Simulation summary

Calculations on Hf(CH3)2Cp2 adsorbed on Si-terminated HfSi(210) (axes b < c < a) with detailed balance with unit sticking on rev-vdW-DF2 (remark: this method missed its lab check on binding energies) yield a log₁₀ of the desorption rate coefficient in s⁻¹ at 200 °C of 5.1, a log₁₀ of the desorption rate coefficient in s⁻¹ at 300 °C of 7.3 and a log₁₀ of the desorption rate coefficient in s⁻¹ at 400 °C of 8.9.
With r2SCAN+rVV10, we obtain for a slab model of the orthorhombic Pca21 HfO2 (101) surface (free-standing, 8 cation layers) (polar axis c, at -1.5% biaxial strain, bare) (remark: not checked against measurements; it may have no barrier to the lower form; only metastable) an average bond distance in metal layer 7 counting from the positively polarised surface of 2.094 Å and an average bond distance in metal layer 8 counting from the positively polarised surface of 2.063 Å.